reaction of WOF4 with SiH4 to form WO(SiH3)F3 and HF in the gas phase
functional: PW6B95-D3(BJ)//ωB97X-D3(BJ)
remark: not checked against measurements
298 K reaction enthalpy: 123.4 kJ mol⁻¹

amorphous SiO2 with 4.1 OH per nm², reaction O-H* + Ru(chd)(CO)3 → O-Ru(CO)3(chd·H)* (Ru(chd)(CO)3 = tricarbonyl(1,3-cyclohexadiene)ruthenium) at a full inhibitor layer of bis(dimethylamino)dimethylsilane (bound by SiMe2(NMe2)2 + H* → SiC4H12N* + C2H7N; 2.1 per nm²), less one molecule per cell,, 1.45 nm² cell
functional: HSE06-D3(BJ)//r²SCAN+rVV10
remark: not checked against measurements; one patch of a glass that a learned potential made; the reference layer relaxed to a lower form; the slab has a lower form
reaction energy with the products still adsorbed, referenced to the separated reactants: -0.06 eV

the reaction C2H2* → 2 CH* on Al/Ir-terminated IrAl(110)
functional: rev-vdW-DF2
remark: this method missed its lab check
activation energy from the adsorbed reactant: 1.97 eV
transition-state energy referenced to the vapor-phase reactant: -0.78 eV

clean Ru(0001), bis(2,4-dimethylpentadienyl)ruthenium adsorbed on a full inhibitor layer of acetylacetone (enol) (bound by Hacac → C5H7O2* + ½ H2; 2.5 per nm²), less one molecule per cell,, surface cell area 1.57 nm², p = 10 Pa
functional: transition-state theory on r²SCAN+rVV10
remark: not checked against measurements; with estimated vibrations
log10 of the equilibrium fractional coverage by the intact molecule at 250 °C, ignoring reactions: -5.4